Computed values

We ran DFT (r2SCAN) on Se2Sn3Te [No. 10] and found that its mean distance between the tin site and the 6 closest atoms is 3.072 Å.
When Se4SnTa2 [No. 12] is calculated with DFT (PBEsol), the mean distance between the tin site and the 6 closest atoms is 2.984 Å.
We ran r2SCAN+D3(BJ) on SSe7Sn3Ti [No. 6] and found that its mean distance between the tin site and the 6 closest atoms is 2.688 Å.
When S2Se2SnZr [No. 12] is calculated with r2SCAN+D3(BJ), the mean distance between the tin site and the 6 closest atoms is 2.628 Å.
We ran DFT (r2SCAN) on Mg2ZnSnO4 [C2/m] and found that its mean distance between the tin site and the 6 closest atoms is 2.468 Å.
When Se4SnZr [No. 10] is calculated with r2SCAN+rVV10, the mean distance between the tin site and the 6 closest atoms is 2.723 Å.
When NbSn2S3Te2Se [Cm] is calculated with r2SCAN+D3(BJ), the mean distance between the tin site and the 6 closest atoms is 2.840 Å.
When SnZrVTe6 [Cm] is calculated with r2SCAN+rVV10, the mean distance between the tin site and the 6 closest atoms is 2.958 Å.
When O7PbSn2Zr [No. 11] is calculated with hybrid DFT (HSE06), the mean distance between the tin site and the 6 closest atoms is 2.071 Å.
When HfSnTe8Zr2 [No. 10] is calculated with r2SCAN+D3(BJ), the mean distance between the tin site and the 6 closest atoms is 2.951 Å.
When Mg2N4SnZr [No. 10] is calculated with DFT (r2SCAN), the mean distance between the tin site and the 6 closest atoms is 2.226 Å.
When Se3SnTeTi [No. 8] is calculated with r2SCAN+rVV10, the mean distance between the tin site and the 6 closest atoms is 2.756 Å.
We ran r2SCAN+D3(BJ) on S4SnZr [No. 12] and found that its mean distance between the tin site and the 6 closest atoms is 2.571 Å.
We ran DFT (r2SCAN) on NiSn [No. 12] and found that its mean distance between the tin site and the 6 closest atoms is 2.623 Å.